Computed values

Crystal & Symmetry & Case & Method & Remark & Energy relative to the unstrained cell [meV/atom] & Mean in-plane stress, positive in tension [GPa] \\
\hline
MgFe2O4 & I41/amd & +0.8% biaxial strain in the (100) plane & SevenNet-0 (machine-learned potential) & doubtful & 1.121 & 2.014 \\